H/Si(100)-(2×1) (1 ML, one H per dimer atom), C atom (in C5H5Co; bonded to H, 2 C and Co; one of 5 alike) of the adsorbed product of the step Si-H* + CoCp2 → Si-Co(C5H5)* + CpH, adsorption density 0.85 nm⁻² | r2SCAN on r2SCAN+rVV10 geometries (remark: the product may have lower forms; less sure, as electrons probably drifted into a level that the hole pulls down) | final-state Bader charge of C, including the core-hole charge -1.24 e | adsorbate's uptake of Bader electrons in response to core ionisation (overstates the charge transfer) 0.50
TiO2/SnO2 superlattice (rutile phase, (001) stacking), 3 and 1 cation planes in turn, stress-free, space group Imma, the ideal rutile cell's axes a ≤ b, single domain at 0 K and fixed strain | DFT-PBEsol (remark: the same calculation in r2SCAN+rVV10 missed its lab check; undoped rutile TiO2 comes out much too soft) | lowest principal static dielectric constant 30.0 | second-largest principal static dielectric constant 188 | largest principal static dielectric constant 234